compound	space group	theory	electron Fröhlich parameter α_e	polaron binding energy for electrons [meV]	Fröhlich α (holes)	polaronic binding energy of a hole [meV]	polaron-renormalized hole effective mass [m_e]	averaged LO-phonon energy E_LO [meV]
hexagonal Sb2Si3O9	No. 176	r2SCAN+rVV10 and r2SCAN	3.67	276	3.41	256	3.8	71